{"formula": "Fr2AgSbBr2Cl4", "sg": "I4/mmm", "xc": "optB86b-vdW", "atomic volume [Å3/atom]": 32}
{"formula": "Sb3Ga2N4As", "sg": "R3m", "xc": "HSE06 hybrid DFT", "atomic volume [Å3/atom]": 20}
{"formula": "CdAuCsSe2", "sg": "Cmme", "case": "-1.5% (001) biaxial strain", "xc": "r2SCAN meta-GGA", "atomic volume [Å3/atom]": 31}
{"formula": "Zr2ScFe3Pt6", "sg": "C2/m", "xc": "DFT (PBEsol)", "atomic volume [Å3/atom]": 15}
{"formula": "Te2SeSO8", "sg": "Cm", "case": "+2% (010) biaxial strain", "xc": "DFT (PBEsol)", "atomic volume [Å3/atom]": 16}
{"formula": "W2V", "sg": "I4/mmm", "xc": "HSE06 hybrid DFT", "atomic volume [Å3/atom]": 15}
{"formula": "Na4GaI5", "sg": "C2/m", "xc": "PET-MAD-S 1.6 (machine-learned potential)", "atomic volume [Å3/atom]": 34}
{"formula": "ordered Ba0.5Ca0.5Mg", "sg": "P4/mmm", "xc": "HSE06 hybrid DFT", "atomic volume [Å3/atom]": 37}
{"formula": "HfWTi2Si4", "sg": "Pm", "xc": "PET-OMat-S (machine-learned potential)", "atomic volume [Å3/atom]": 15}
{"formula": "CoCsSe2", "sg": "C2/m", "xc": "r2SCAN meta-GGA", "atomic volume [Å3/atom]": 24}
{"formula": "Ta3Mg", "sg": "P4/mmm", "xc": "HSE06 hybrid DFT", "atomic volume [Å3/atom]": 19}
{"formula": "C3IN", "sg": "P21/m", "xc": "rVV10", "atomic volume [Å3/atom]": 20}
{"formula": "YTi2Ru3", "sg": "P4/mmm", "xc": "DFT-LDA", "atomic volume [Å3/atom]": 15}
{"formula": "ZrTa3N4", "sg": "P-6m2", "xc": "r²SCAN-L", "atomic volume [Å3/atom]": 11}
{"formula": "Ga2V2Y", "sg": "I4/mmm", "xc": "HSE06 hybrid DFT", "atomic volume [Å3/atom]": 17}
{"formula": "NiRh3Ca2", "sg": "R-3m", "xc": "r2SCAN meta-GGA", "atomic volume [Å3/atom]": 17}
{"formula": "CaSbO2Cl", "sg": "P21/m", "case": "-2% (001) biaxial strain", "xc": "PBEsol+D3(BJ)", "atomic volume [Å3/atom]": 17}
{"formula": "SnNi2Co2Y", "sg": "Cmmm", "xc": "r²SCAN+rVV10", "atomic volume [Å3/atom]": 15}
{"formula": "Au2VNb", "sg": "P4/mmm", "case": "+0.75% (110) biaxial strain", "xc": "HSE03", "atomic volume [Å3/atom]": 16}
{"formula": "In4CdP4Se", "sg": "R3m", "xc": "HSE06 hybrid DFT", "atomic volume [Å3/atom]": 26}
{"formula": "Ru2Nb2TaN5", "sg": "P3m1", "xc": "DFT (PBEsol)", "atomic volume [Å3/atom]": 10}
{"formula": "BiSn2Ca", "sg": "P4/mmm", "xc": "SOGGA", "atomic volume [Å3/atom]": 27}
{"formula": "AlBN2", "sg": "Cm", "case": "under an applied pressure of 3 GPa", "xc": "DFT-LDA", "atomic volume [Å3/atom]": 9}
{"formula": "Rh2LaSi2N", "sg": "I4/mmm", "case": "+1.5% (100) biaxial strain", "xc": "PET-OMAD-S (machine-learned potential)", "atomic volume [Å3/atom]": 16}